Computed values

Task: estimate the SCAN result for HgMg3TeSe3 [#46] (remark: doubtful: it includes the strain energy of another functional's geometry).
Answer: heat of formation -1.02 eV per atom